| crystal | symmetry | functional | result |
|---|---|---|---|
| Mg2Y | No. 139 | DFT-LDA | second-order elastic constant C13 35.74 GPa; second-order elastic constant C33 58.54 GPa; second-order elastic constant C44 43.30 GPa; Voigt-Reuss-Hill Poisson ratio ν_VRH 0.251; polycrystalline longitudinal sound velocity 4.942 km/s; isotropic aggregate V_S 2.851 km/s |
| ThCdNAs | R-3m | DFT (PBEsol) | second-order elastic constant C13 59.24 GPa; second-order elastic constant C33 154.4 GPa; second-order elastic constant C44 53.02 GPa; Voigt-Reuss-Hill Poisson ratio ν_VRH 0.281; polycrystalline longitudinal sound velocity 4.304 km/s; isotropic aggregate V_S 2.375 km/s |
| YMn2SiP | No. 107 | DFT (PBEsol) | second-order elastic constant C13 108.0 GPa; second-order elastic constant C33 228.4 GPa; second-order elastic constant C44 109.0 GPa; largest local magnetic moment (spin contribution) 1.611 μ_B; Voigt-Reuss-Hill Poisson ratio ν_VRH 0.263; polycrystalline longitudinal sound velocity 6.840 km/s |
| Mg3Zn3S4Se2 | No. 156 | DFT (PBEsol) | second-order elastic constant C13 41.91 GPa; second-order elastic constant C33 104.8 GPa; second-order elastic constant C44 18.20 GPa; Voigt-Reuss-Hill Poisson ratio ν_VRH 0.342; polycrystalline longitudinal sound velocity 5.126 km/s; isotropic aggregate V_S 2.514 km/s |